First-principles data

Task: estimate the PBEsol result for FeLaO₃ [Imma, #74] (remark: doubtful).
Answer: relative energy vs. the P4/mbm polymorph -7.690 meV/atom